Calculated properties

formula  space group  system  functional  remark  result
clean Al(111)  -  ordered monolayer of the thiol C6H5F9S (R-SH → RS* + ½ H2, R = 1H,1H,2H,2H-perfluorohexyl), 2.9 molecules per nm², 1 per cell  BEEF-vdW on rev-vdW-DF2 geometries  this kind of calculation missed its lab check; such changes were mostly too negative; a thicker slab binds a little more weakly  ΔWF upon coating 0.27 eV
sapphire (Al₂O₃)  -  Hᵢ–F_O pair, net spin 1 μB at charge +1 and 0 μB at charge 0  DFT (r2SCAN)  one charge is never the lowest (negative U); one vibration describes it poorly; such barriers missed their lab check, and real ones can be far lower  Eb,n (classical, CC diagram, q = +1 before capture) 0.47 eV; Marcus electron-capture barrier, q = +1 0.12 eV; activation barrier for capture of a hole at charge 0, Marcus model 0.02 eV
B1 MgO  -  V_O–Na_Mg pair, charge 0, spin 1/2, about C4v symmetry, nucleus: O with 6 Mg at 2.09 to 2.11 Å, 6.33 Å from the atom with the most spin, mean of 4 alike  r2SCAN on HSE06 geometries  in a test radical the isotropic part was over 25% off the all-electron value  isotropic hyperfine interaction with the oxygen-17 nucleus -1.33 MHz; anisotropic ¹⁷O hyperfine coupling constant b (A∥ = a + 2b) -0.14 MHz
clean Nb(110)  -  ordered monolayer of the carboxylic acid C5H10O2 (R-COOH → RCOO* + ½ H2, R = butyl), 4.34 molecules per nm², 1 per cell  rev-vdW-DF2  not checked against measurements  bare-surface work function Φ0 4.68 eV
amorphous Ga-Zn oxide (Ga:Zn = 2:1)  -  Ga atom (neighbours O at 1.83, 1.87 and 1.92 Å; H at 1.65 Å; nearest metal Ga at 3.09 Å; 1.62 Å from the defect) at an O vacancy holding one H (charge -1; as H on metal; the missing O was bonded to 2 Ga and 2 Zn; nearest metals Ga at 1.6 Å, Ga at 2.1 Å, Zn at 2.4 Å, Zn at 3.3 Å and Zn at 3.4 Å)  DFT (r2SCAN)  not checked against measurements; a learned potential made the glass; metals trap two of the electrons; includes a lasting rearrangement of the glass; without the cell's charged background, about 0.2 eV higher per unit of positive charge; with the core hole its sign may differ  initial-state Ga 1s binding energy relative to the average for gallium in the defect-free film 0.21 eV; initial-state Ga 1s core-level shift (CLS) from the same atom's binding energy in the pristine structure 0.08 eV
antiferrodistortive SrTiO₃  -  point defect Zn_Ti, charge -1, spin 1/2, about C1 symmetry, nucleus: O with 1 Ti at 1.96 Å, 1 Zn at 2.15 Å and 3 Sr at 2.51 to 3.01 Å, with the most spin  hybrid DFT (HSE06)  this charge is never the stable one; some of the distortion may be the host's own  p contribution to the site's PAW-sphere spin magnetisation 0.445 electrons
near-interfacial H_i defect in a heterostructure of a-Al₂O₃ on bixbyite In₂O₃(001)  -  4.9 Å into the amorphous Al2O3 from interface 2, bonded to 1 O at charge +1, bonded to 2 Al at charge -1, Fermi level at the VBM of bixbyite In2O3, against H2 molecules  HISS  one site in one model; its depth differs with its charge; not checked against measurements  defect formation energy in charge state -1 5.37 eV
reaction TiCpCl2* → TiCpCl* + Cl* on Si/Ti-terminated Ti5Si3(0001)  -  -  r2SCAN+rVV10//rev-vdW-DF2  this method puts whole depositions too far uphill; run without spin, with rev-vdW-DF2's change with spin added; the program warned about an electronic state; an adsorbate's ring lies on the surface, and has nearly left its metal  ΔrE for separately adsorbed species -0.71 eV
SiH₃CH₃* → SiH₂CH₃* + H* over Ni-terminated δ-Ni₂Si(100) (axes b < a < c) in the presence of 5.7 Cl per nm²  -  1.05 nm² cell  harmonic transition-state theory on optB88-vdW//rev-vdW-DF2  the same calculation in rev-vdW-DF2 missed its lab check on clean surfaces' barriers; the saddle is mainly another motion than the bond's breaking  log10 of the forward rate constant in s⁻¹ at 200 °C 9.0; log10 of the forward rate constant in s⁻¹ at 300 °C 9.7; log10 of the forward rate constant in s⁻¹ at 400 °C 10.3; log10 of the reactive sticking coefficient at 300 °C, neglecting site blocking by the layer 0.0
clean Cu(111)  -  adsorbed product of the step TaCl5 → TaCl4* + Cl*, coverage 1.14 per nm²  r2SCAN on r2SCAN+rVV10 geometries  the product may have lower forms  electron work function (EWF) with adsorbate 5.04 eV
zinc-blende GaAs  F-43m  Be on Ga's site next to O on As's site, charge 0, atom: O with 3 Ga at 2.01 Å, part of the defect  DFT (r2SCAN)  -  ground-state Bader charge of O -1.17 e
clean Ru(0001)  -  band of the Si-H stretch of SiH bonded to three Ru (one mode per cell) at the reacting site before the step SiH2* → SiH* + H* (earlier: SiH4 dissociates at its bond to H, then the fragment gives H to the face), 1.0 nm² cell  r2SCAN+rVV10  not checked against measurements; one H had left the Si atom beforehand, which the equation doesn't show  out-of-plane IR intensity per cell 40 km/mol